Simulation summary

Q: What does r2SCAN meta-GGA give for an O atom (neighbours Ga at 1.87 Å (which has 4 O), In at 2.12 Å (4 O), In at 2.13 Å (5 O); 2.5 Å from the defect) at an O vacancy (charge +1; the missing O was bonded to 3 In and 1 Zn; nearest metals In at 1.8 Å, Zn at 1.9 Å, In at 2.5 Å, In at 2.6 Å and Ga at 3.5 Å) in amorphous InGaZnO4 (remark: a learned potential made the glass; this form is never the stable one in HSE06)?
A: The s-orbital spin population in the atom's PAW sphere is 0.006 electrons and the spin-up minus spin-down p occupancy of the atom's PAW sphere is 0.066 electrons.

Q: What does HSE06 on r2SCAN geometries give for a Ga atom (neighbours O at 1.88, 1.89, 1.95, 1.95 and 2.07 Å; nearest metal Ga at 2.84 Å; 4.44 Å from the defect) at an O vacancy holding one H (charge 0; as H on metal; the missing O was bonded to 3 Ga; nearest metals Ga at 1.9 Å, Ga at 2.0 Å, Ga at 3.0 Å, Ga at 3.0 Å and Ga at 3.0 Å) in amorphous Ga2O3 (remark: a learned potential made the glass; this form is never the stable one in HSE06)?
A: The s-orbital spin population in the atom's PAW sphere is 0.004 electrons, the spin-up minus spin-down p occupancy of the atom's PAW sphere is 0.003 electrons and the d-projected spin population within the atomic PAW sphere is 0.001 electrons.

Q: What does LAK on r2SCAN geometries give for an In atom (neighbours O at 2.07, 2.12, 2.15, 2.16 and 2.26 Å; nearest metal Zn at 3.14 Å; 6.0 Å from the defect) at an O vacancy holding one H (charge 0; as H on metal; the missing O was bonded to 1 In, 2 Ga and 1 Zn; nearest metals Ga at 1.8 Å, Zn at 2.1 Å, In at 2.3 Å, Ga at 2.5 Å and Ga at 3.5 Å) in amorphous In-Ga-Zn-O (In:Ga:Zn = 1:4:1) (remark: a learned potential made the glass; it may ionize in a larger cell; this form is never the stable one in HSE06)?
A: The s-orbital spin population in the atom's PAW sphere is 0.003 electrons, the spin-up minus spin-down p occupancy of the atom's PAW sphere is 0.000 electrons and the d-projected spin population within the atomic PAW sphere is 0.000 electrons.

Q: What does HSE06 on r2SCAN geometries give for an In atom (neighbours O at 2.13, 2.14, 2.16, 2.19, 2.25 and 2.39 Å; nearest metal In at 2.98 Å; 5.56 Å from the defect) at an O vacancy holding one H (charge 0; as H on metal; the missing O was bonded to 1 In and 2 Zn; nearest metals Zn at 1.8 Å, Zn at 2.2 Å, Zn at 2.8 Å, In at 3.0 Å and Zn at 3.3 Å) in amorphous In-Ga-Zn-O (In:Ga:Zn = 1:1:2) (remark: a learned potential made the glass; it may ionize in a larger cell; this form is never the stable one in HSE06)?
A: The s-orbital spin population in the atom's PAW sphere is 0.006 electrons, the spin-up minus spin-down p occupancy of the atom's PAW sphere is 0.002 electrons and the d-projected spin population within the atomic PAW sphere is 0.001 electrons.

Q: What does LAK on r2SCAN geometries give for an H atom (neighbours Zn at 1.84 Å (which has 4 O), In at 2.00 Å (4 O); nearest O at 2.60 and 2.72 Å) at an O vacancy holding one H (charge 0; as H on metal; the missing O was bonded to 2 In and 1 Zn; nearest metals In at 2.3 Å, Zn at 2.5 Å, Zn at 2.6 Å, In at 2.7 Å and In at 2.8 Å) in amorphous In-Zn mixed oxide with a molar In-to-Zn ratio of 1:5 (remark: a learned potential made the glass; the structure isn't a minimum in HSE06; this form is never the stable one in HSE06)?
A: The s-orbital spin population in the atom's PAW sphere is 0.017 electrons.

Task: estimate the HSE06 on r2SCAN geometries result for an O atom (neighbours Ga at 1.79 Å (which has 3 O), Ga at 1.82 Å (4 O), Zn at 2.08 Å (5 O); 3.11 Å from the defect) at an O vacancy holding one H (charge 0; as H on metal; the missing O was bonded to 2 Ga and 1 Zn; nearest metals Ga at 1.8 Å, Ga at 2.0 Å, Zn at 2.4 Å, Ga at 3.1 Å and Ga at 3.1 Å) in amorphous Ga-Zn oxide (Ga:Zn = 5:1) (remark: a learned potential made the glass; this form is never the stable one in HSE06).
Answer: s-orbital spin population in the atom's PAW sphere 0.002 electrons and spin-up minus spin-down p occupancy of the atom's PAW sphere 0.059 electrons

Q: What does r2SCAN meta-GGA give for an O atom (neighbours Zn at 2.06 Å (which has 4 O), In at 2.11 Å (5 O), In at 2.25 Å (6 O), In at 2.33 Å (6 O), Zn at 2.50 Å (5 O); H at 2.30 Å; 2.3 Å from the defect) at interstitial H (charge 0; as H on metal; nearest metals Zn at 1.7 Å, Zn at 1.8 Å, Zn at 2.8 Å, Zn at 2.9 Å and In at 2.9 Å) in amorphous In-Zn mixed oxide with a molar In-to-Zn ratio of 1:3 (remark: a learned potential made the glass; the structure isn't a minimum in HSE06; this form is never the stable one in HSE06)?
A: The s-orbital spin population in the atom's PAW sphere is 0.005 electrons and the spin-up minus spin-down p occupancy of the atom's PAW sphere is 0.090 electrons.

Q: What does r2SCAN meta-GGA give for an In atom (neighbours O at 2.10, 2.13, 2.14, 2.27, 2.28 and 2.29 Å; nearest metal In at 3.12 Å; 4.3 Å from the defect) at an O vacancy (charge +1; the missing O was bonded to 1 In and 2 Ga; nearest metals Ga at 1.7 Å, Ga at 2.2 Å, In at 2.2 Å, In at 3.2 Å and Ga at 3.2 Å) in amorphous In-Ga mixed oxide with a molar In-to-Ga ratio of 3:1 (remark: a learned potential made the glass; this form is never the stable one in HSE06)?
A: The s-orbital spin population in the atom's PAW sphere is 0.004 electrons, the spin-up minus spin-down p occupancy of the atom's PAW sphere is 0.003 electrons and the d-projected spin population within the atomic PAW sphere is 0.001 electrons.